First-principles data

β-silver metavanadate in Cm, No. 8, H at an interstitial site (Hᵢ), atomic chemical potentials pinned by the products of host decomposition / r²SCAN with HSE06 band edges / E_form at the VBM (q = +1): -0.95 eV / E_form at the VBM (q = 0): 0.69 eV / E_form at the VBM (q = -1): 4.43 eV
triclinic PZT 75/25 (Pb₄Zr₃TiO₁₂) in P1, No. 1, N incorporated on the O sublattice (N_O), Wyckoff 1a (0.03, 0.38, 0.02), at the chemical potential limit that most favors the defect / r²SCAN with HSE06 band edges (remark: further charges may be stable) / formation energy ΔE_f with the Fermi level at the center of the bandgap: 2.57 eV
InGaZnO4 in P2/m, Al on Zn's site next to Sn on In's site, an ordered alloy / DFT-HSE06 / spin magnetic moment in the +2 charge state: 0 μ_B
L12 Ni3Pt in Pm-3m, dilute Sn solute / DFT-r2SCAN (remark: it replaces Pt; with a chemical potential of -0.36 eV for the replaced atom) / heat of solution with respect to the pure elemental solute: -0.27 eV
monoclinic Cd₂Sn₂SbP₃(001) in C2, No. 5, terminated by half a plane of Sb over Cd, from the bulk band edges / DFT-HSE06 / electron affinity χ: 3.91 eV
orthorhombic CaAuSn(011) in Imm2, No. 44, terminated by Au over Ca / DFT-r2SCAN / vacuum work function: 2.96 eV
rhombohedral TiVO₃(101̄1) in R3̄, No. 148, terminated by O over V / r²SCAN+U / surface energy: 1.69 J/m²
zinc-blende ZnS, interstitial Mo (Moᵢ) diffusion, triply positive, unpaired electrons: 3 / DFT-r2SCAN (remark: this method missed its lab check) / 3D migration barrier: 1.27 eV
trigonal Rb₃Sb₂I₆Br₃ in P3̄m1, No. 164 / r²SCAN+rVV10 / formation energy: -1.06 eV/atom
orthorhombic Ca₂BiO₂(AsO₄) in Cmc2₁, No. 36, (010) facet, terminated by 2 O over OAs / DFT-r2SCAN / lowest empty surface level below the bottom of the conduction band: 0.21 eV / half the trace of the surface stress tensor (tensile positive): 0.6 N/m
monoclinic Mn₂O(BO₃) in P2₁/c, No. 14, (111̄) facet, terminated by O over OB / r²SCAN+U / filled surface-state position with respect to the VB maximum: 0.28 eV / lowest empty surface level below the bottom of the conduction band: 0.68 eV / half the trace of the surface stress tensor (tensile positive): 1.3 N/m
orthorhombic Ag₂SnTeSe₂ in Cmc2₁, No. 36, Eu incorporated on the Ag sublattice (Eu_Ag), in the growth environment that most promotes this defect / r²SCAN+rVV10 with HSE06 band edges (remark: further charges may be stable) / formation energy ΔE_f with the Fermi level at the center of the bandgap: 0.73 eV
tetragonal HfFe₄Al₈(110) in I4/mmm, No. 139, terminated by half a plane of Fe over 2 Al / DFT-r2SCAN / vacuum work function: 4.24 eV
zinc-blende aluminum antimonide, Sb antisite on the Al site (Sb_Al) / r²SCAN+rVV10 with HSE06 band edges / (2+/1+) CTL above the VBM: 0.44 eV / (2+/1+) CTL below the CBM: 1.32 eV / (1+/0) CTL above the VBM: 0.90 eV / (1+/0) CTL below the CBM: 0.86 eV / (0/1−) CTL above the VBM: 1.65 eV / (0/1−) CTL below the CBM: 0.11 eV
orthorhombic La₃Ni₄Ge₄ in Immm, No. 71, neutral vacant Ni site (Va_Ni), Wyckoff position 4j (0.5, 0, 0.1), Ni-rich limit / DFT-r2SCAN / ΔE_f: 0.80 eV
monoclinic barium orthogermanate (Ba₂GeO₄) in P2₁/c, No. 14, Fe incorporated on the Ge sublattice (Fe_Ge) / DFT-HSE06 / (1−/2−) CTL above the VBM: 5.10 eV / (1−/2−) CTL below the CBM: 0.72 eV
orthorhombic Nb₃B₄(011) in Immm, No. 71, terminated by half a plane of Nb over B / DFT-r2SCAN / vacuum work function: 4.29 eV; vs observed: Nb3B4 (Immm): work function 3.88 eV (extrapolated to 0 K from linear high-temperature dependence)
monoclinic HZO (HfZrO₄) in Pc, No. 7, Al incorporated on the Zr sublattice (Al_Zr), alloy in an ordered configuration / DFT-r2SCAN / (0/1−) CTL above the VBM: 0.35 eV
orthorhombic cesium tetrathioarsenate (Cs₃AsS₄) in Pnma, No. 62, Mo incorporated on the As sublattice (Mo_As), in the growth environment that most promotes this defect / r²SCAN+rVV10 with HSE06 band edges / formation energy ΔE_f with the Fermi level at the center of the bandgap: -0.17 eV
monoclinic Ba₂LaInSe₄(001) in P2/m, No. 10, terminated by half a plane of BaIn over 2 Se, from the bulk band edges / DFT-HSE06 / electron affinity χ: 2.17 eV
cubic zinc telluride (ZnTe) in F4̄3m, No. 216, Sb incorporated on the Te sublattice (Sb_Te), in the growth environment that most promotes this defect / r²SCAN+rVV10 with HSE06 band edges (remark: further charges may be stable) / E_form at the VBM (q = 0): 0.75 eV / E_form at the VBM (q = -1): 1.29 eV
orthorhombic titanium monoboride (TiB) in Pnma, No. 62, B_Ti–Ti_B double antisite, charge: 0 / DFT-r2SCAN / total energy change on exchanging the positions of two nearby atoms: 7.62 eV
monoclinic BaSb₂B₄O₁₂(001) in C2/c, No. 15, terminated by half a plane of Sb over O / DFT-r2SCAN / filled surface-state position with respect to the VB maximum: 1.58 eV / lowest empty surface level below the bottom of the conduction band: 0.49 eV / half the trace of the surface stress tensor (tensile positive): -0.3 N/m
trigonal Nb₃TeI₇ in P3m1, No. 156, electron self-trapping / r²SCAN+rVV10 (remark: no self-trapped carrier was found) / self-trapping energy: 0.00 eV
trigonal RhSF in P3m1, No. 156, O incorporated on the F sublattice (O_F) / r²SCAN+rVV10 with HSE06 band edges / number of unpaired electrons per defect of charge 0: 1 / number of unpaired electrons per defect of charge -1: 0.00
orthorhombic LaRh₃Si₂ in Imma, No. 74, neutral vacant La site (Va_La), under lanthanum-rich conditions / DFT-r2SCAN / defect formation energy without geometry optimisation: 4.53 eV / ΔM_tot: 0.0 μ_B
calcite-type indium borate(011̄2), terminated by half a plane of BO over O, from the bulk band edges / DFT-r2SCAN / electron affinity χ: 4.80 eV
D019 WCo3 in P63/mmc, dilute Zr solute / DFT-r2SCAN (remark: it replaces W; with a chemical potential of 0.0 eV for the replaced atom) / heat of solution with respect to the pure elemental solute: -0.39 eV
Ca2BiVO6 in Cmc21, interstitial H / DFT-HSE06 (remark: further charges may be stable) / (1+/0) CTL above the VBM: 2.96 eV / (1+/0) CTL below the CBM: 1.25 eV / (0/1−) CTL above the VBM: 3.17 eV / (0/1−) CTL below the CBM: 1.04 eV
orthorhombic MnSn₂NbO₈(100) in Cmmm, No. 65, terminated by 2 O over MnSn₂NbO₄, from the bulk band edges / r²SCAN+U / VBM depth below vacuum: 6.89 eV
tetragonal Nb₂Ir₂InSb(110) in I4̄2d, No. 122, terminated by Nb₂Ir₂InSb over Nb₂Ir₂InSb / DFT-r2SCAN / vacuum work function: 4.30 eV
tetragonal Ca₂NiO₄(001) in I4/mmm, No. 139, terminated by O over Ca / DFT-r2SCAN / half the trace of the surface stress tensor (tensile positive): 1.9 N/m